[PET-OMat-S (machine-learned potential)] Fe3Co5B4 (#38): ΔE_f = -0.28 eV/atom
[rigid-ion Morse (force field)] SnSi3O8 (Immm), -3% biaxial strain in the (001) plane, other dimensions held: strain energy E_s = 42.45 meV per atom, direction-averaged in-plane stress σ_ip (positive for tension) = -26.39 GPa
[HSE06@PBE] Cs2ClBr (C2/m), +1.6% biaxial strain in the (001) plane, other dimensions held: computed minimum direct energy gap = 5.470 eV
[r²SCAN] Ni8Ge3Si (Pmm2): mean atomic volume = 11.3 Å³ per atom
[LDA] InAl5PAs5 (#8) (remark: doubtful: it includes the strain energy of another functional's geometry): ΔE_f = -0.43 eV/atom
[EAM (force field)] ordered W0.5Mo0.5 (#38), -1.5% uniaxial strain along [010]: strain energy E_s = 4.329 meV per atom, σ (uniaxial, tension positive) = -5.822 GPa
[PBEsol] Cr3ReSi4 (#146) (remark: doubtful): highest spin moment of any atom = 0.270 μB
[PBE+D3(BJ)] VSnS2Se2 (#156): density of electronic states g(E) within roughly 0.2 eV on either side of the Fermi level = 0.374 states/eV per atom, spin polarization around the Fermi energy = 76.43 %, highest spin moment of any atom = 1.191 μB
[PET-OMAD-S (machine-learned potential)] Ti4CoAlN2 (P-6m2), +1.5% uniaxial strain along [0001]: mean atomic volume = 12.1 Å³ per atom
[HSE06] SnSSe, isolated sheet: EA = 5.09 eV
[r²SCAN] In3Ga2Al3P8 (#8), +1.5% biaxial strain in the (001) plane: unit-cell parameter a = 26.45 Å, unit-cell parameter b = 4.034 Å, lattice parameter c = 6.838 Å, crystallographic density D_x = 3.713 g/cc, ⟨d_NN⟩ = 2.408 Å, shortest bond length from Al to its first coordination sphere = 2.357 Å
[PBE] ordered Si0.5Ge0.5 (#8), -0.8% uniaxial strain along [010]: longest center-to-vertex distance in the Ge coordination polyhedron = 2.487 Å, mean strain normal to the load axis = 0.168 %
[PBE+U] InFeF6 (#102): highest spin moment of any atom = 4.440 μB
[HSEsol] NaCl-type HgS: computed E_g = 0.00 eV; vs measured: HgS (cinnabar (alpha), P3121): band gap = 2.1 eV (direct)
[LDA] Cu2AlGaO4 (Imm2): electron band mass = 0.54 m_e
[SevenNet-0 (machine-learned potential)] Lu4ScGaAl2O12 (R3), +2.4% uniaxial strain along [1-100]: strain energy E_s = 4.285 meV per atom, σ (uniaxial, tension positive) = 4.869 GPa
[SevenNet-0 (machine-learned potential)] ordered W0.5Mo0.5O3 (#4), -1% biaxial strain in the (001) plane: mean atomic volume = 14.3 Å³ per atom
[LDA] SnGe3 (P3m1), +0.5% uniaxial strain along [0001]: unit-cell parameter a = 4.094 Å, lattice parameter c = 13.78 Å, crystallographic density D_x = 5.589 g/cc, ⟨d_NN⟩ = 2.506 Å, shortest bond length from Ge to its first coordination sphere = 2.445 Å, longest center-to-vertex distance in the Ge coordination polyhedron = 2.630 Å
[PET-OMat-S (machine-learned potential)] CeCo2Ga2 (#139): mean atomic volume = 16.7 Å³ per atom
[LDA] Pb3Sn3S5Se (#8), -4.5% biaxial strain in the (001) plane, other dimensions held: direction-averaged in-plane stress σ_ip (positive for tension) = -8.823 GPa
[PBEsol] ZrTa2W2C5 (#44): density of electronic states g(E) within roughly 0.2 eV on either side of the Fermi level = 0.400 states/eV per atom
[PBE+D3(BJ)] Mo2SSe3 (P-6m2): mean atomic volume = 19.1 Å³ per atom
[MACE-MPA-0 (machine-learned potential)] ScLuO3 (P3m1) (remark: without LO-TO splitting): maximum zone-center phonon frequency (no LO-TO splitting) = 519 cm^-1
[r²SCAN] cubic VN: density of electronic states g(E) within roughly 0.2 eV on either side of the Fermi level = 0.847 states/eV per atom, ⟨v_F⟩ = 4.343 10⁵ m/s